Simulation summary

Mo(110) with a terrace I coverage of 3.6 nm⁻², etch step *MoI2 + *I → MoI3(g) (the Mo is an adatom, and takes I from the terrace), in-plane supercell area: 1.12 nm2 by rev-vdW-DF2//r2SCAN+rVV10 (remark: not checked against measurements; the open-shell product is less sure) => energy change on desorption of the gaseous product 6.74 eV
Al (aluminum) [No. 225], uniaxial tension along [100] superimposed on a constant hydrostatic pressure of 4 GPa, other stress components relaxed, stress and strain relative to the hydrostatic state by DFT-r2SCAN (remark: past the first instability in r2SCAN) => minimum acoustic wave modulus ρv_min² (20% strain in tension) 5.7 GPa, minimum acoustic wave modulus ρv_min² (22.5% strain in tension) 1.6 GPa, minimum acoustic wave modulus ρv_min² (25% strain in tension) -1.4 GPa, minimum acoustic wave modulus ρv_min² (27.5% strain in tension) -4.4 GPa